## CHf2N2Zr (1 1 0) surface in I4mm, 9.1 Å thick layer
PBEsol results
electronic DOS in a window of about ±0.2 eV centered on the Fermi energy: 0.203 states/eV per atom

## Ge2BiSbTe2Se3 in Cm
HSE06 results
remark: doubtful: it includes the strain energy of another functional's geometry
mixing energy relative to Ge2BiSbTe5 and Ge2BiSbSe5 in the Cm structure: 9.507 meV atom⁻¹

## MoN2W in P-3m1
PET-OMAD-S (machine-learned potential) results
mean atomic volume: 9.9 Å^3/atom

## Ti2TaMo3 in Cmmm
EAM (force field) results
remark: without LO-TO splitting
top zone-centre optical mode: 284 cm⁻¹

## CSi3 in P3m1
MACE-MPA-0 (machine-learned potential) results
mean atomic volume: 14.6 Å^3/atom

## Fe3Ni (0 1 0) surface in Cmmm, 7.8 Å thick layer
PBEsol results
remark: doubtful
electronic DOS in a window of about ±0.2 eV centered on the Fermi energy: 0.916 states/eV per atom
spin polarization P close to the Fermi level: -47.29 %

## NiSi2Ti, thin (100)-oriented layer, approximately 8 Å thick, indexed in the ordered unit cell, with Nb on the outermost Ti sites
r²SCAN results
electronic DOS in a window of about ±0.2 eV centered on the Fermi energy: 0.480 states/eV per atom

## SnSiO4 in I41/amd, (110) surface, 4.6 Å film
PBE results
nearest-neighbor distance averaged over all atoms: 1.755 Å
geometric slab thickness excluding atomic radii: 4.342 Å
minimum nearest-neighbour distance: 1.694 Å